| compound | space group | theory | result |
|---|---|---|---|
| Ni5Co | C2/m | DFT (r2SCAN) | site moments (Co) 1.99 μB |
| Rb2DyHoTe4 | P2/m | r2SCAN+rVV10 | nearest neighbours (Ho–Te) 3.08 Å; nearest neighbours (Dy–Te) 3.09 Å; nearest neighbours (Rb–Te) 3.60 Å |